DFT results

Zr3SiO8 in C2/m by DFT-PBEsol => mean Zr-site bond distance (CN = 6) 2.094 Å
hexagonal ordered Mg0.5Zn0.5O in P-6m2, hexagonal, under biaxial strain of -0.5% in the (10-10) plane by DFT (LDA) => strain energy per atom 0.427 meV per atom, ⟨σ∥⟩ (tension positive) -0.869 GPa